{"formula": "monoclinic Sn₂LiF₅", "sg": "Cc, no. 9", "xc": "r²SCAN", "electron DOS effective mass [m_e]": 1.2, "300 K effective density of conduction-band states N_C [per cm³]": 3.3e+19, "energy difference between the first and second conduction bands [eV]": 0.36, "hole effective mass [m_e]": 2.0, "m_dh* [m_e]": 3.8, "effective valence band density of states (300 K) [per cm³]": 1.9e+20}
{"formula": "tetragonal Fe₂Ba₃O₆", "sg": "I4/mmm, no. 139", "xc": "r2SCAN+U", "rate of change of the band gap with pressure [meV/GPa]": -6.8, "calculated volumetric deformation potential of the energy gap [eV]": 0.71, "calculated dE_g^dir/d ln V [eV]": -1.24, "d ln μ/d ln V of the magnetic moment μ": 0.13, "B [GPa]": 105}
{"formula": "SrYbF5", "sg": "C2/c", "xc": "r²SCAN", "volume [Å3/atom]": 13.3}
{"formula": "monoclinic Tl₂PtC₄N₄", "sg": "P2₁/c, no. 14", "xc": "r²SCAN", "C 2p electron count per atom (filled states)": 2.5, "occupied C 2p band center relative to the valence band maximum [eV]": -3.50, "N 2p electron count per atom (filled states)": 3.6, "occupied N 2p band center relative to the valence band maximum [eV]": -2.77}